β-Ga2O3 (C2/m), Al on Ga's site next to Mg on Ga's site, charge 0, spin 1/2, on the Ga site with 6 O at a mean 2.00 Å and the Ga site with 6 O at a mean 2.00 Å, about C1 symmetry / DD-PBE0 on HSE06 geometries / sum of Al atomic spin populations: -0.01 electrons / sum of Ga atomic spin populations: -0.01 electrons / sum of Mg atomic spin populations: 0.00 electrons / sum of O atomic spin populations: 1.02 electrons
3C-SiC (F-43m), Al on Si's site next to B on C's site, 3C polytype, charge -1, spin 1/2, about C3v symmetry / DD-PBE0 on HSE06 geometries / sum of Al atomic spin populations: 0.14 electrons / sum of B atomic spin populations: 0.46 electrons / sum of C atomic spin populations: 0.31 electrons / sum of Si atomic spin populations: 0.09 electrons
C (Fd-3m, #227), Al substitutional neighboring a B substitutional, q = +1, S = 1/2, approximate Cs symmetry / r2SCAN on HSE06 geometries (remark: probably depends on the cell's size) / sum of Al atomic spin populations: 0.04 electrons / sum of B atomic spin populations: 0.00 electrons / sum of C atomic spin populations: 0.96 electrons
wurtzite AlN (P63mc), C on N's site next to Ti on Al's site, charge +1, spin 1/2, about C3v symmetry / PBEsol on HSE06 geometries / sum of Al atomic spin populations: 0.04 electrons / sum of C atomic spin populations: 0.51 electrons / sum of N atomic spin populations: 0.27 electrons / sum of Ti atomic spin populations: 0.18 electrons
alpha-Al2O3 (R-3c, #167), Ge substitutional on Al neighboring a Ge substitutional on Al, q = +1, S = 1/2, approximately C3 symmetry / DFT-HSE06 (remark: this charge is never the stable one) / sum of Al atomic spin populations: 0.02 electrons / sum of Ge atomic spin populations: 0.41 electrons / sum of O atomic spin populations: 0.58 electrons
ZrHfO4 (Pc, #7), Al substitutional on Hf neighboring a C substitutional on O, ferroelectric orthorhombic phase with alternating (001) planes of Hf and Zr, q = 0, S = 1/2, at the O site neighboring 2 Hf and 1 Zr at 2.11 Å on average, near-C1 symmetry / r2SCAN on HSE06 geometries / sum of Al atomic spin populations: 0.01 electrons / sum of C atomic spin populations: 0.75 electrons / sum of Hf atomic spin populations: 0.02 electrons / sum of O atomic spin populations: 0.21 electrons / sum of Zr atomic spin populations: 0.02 electrons
HfSiO4 (I41/amd, #141), Al substitutional on Si neighboring a F substitutional on O, q = -1, S = 1/2, approximate Cs symmetry / r2SCAN on HSE06 geometries (remark: this charge is never the stable one) / sum of Al atomic spin populations: 0.00 electrons / sum of F atomic spin populations: 0.04 electrons / sum of Hf atomic spin populations: 0.72 electrons / sum of O atomic spin populations: 0.21 electrons / sum of Si atomic spin populations: 0.03 electrons
monoclinic ZrO2 (P21/c, #14), Al substitutional on Zr neighboring a vacant O site, q = 0, S = 1/2, 3-fold coordinated O site with a mean Zr–O distance of 2.09 Å, approximate C1 symmetry / DD-PBE0 on HSE06 geometries / sum of Al atomic spin populations: 0.05 electrons / sum of O atomic spin populations: 0.32 electrons / sum of Zr atomic spin populations: 0.64 electrons
wurtzite GaN (P63mc), Al on Ga's site next to F on N's site, charge +1, spin 1/2, about Cs symmetry / DD-PBE0 on HSE06 geometries (remark: this charge is never the stable one) / sum of Al atomic spin populations: 0.01 electrons / sum of F atomic spin populations: 0.13 electrons / sum of Ga atomic spin populations: 0.51 electrons / sum of N atomic spin populations: 0.35 electrons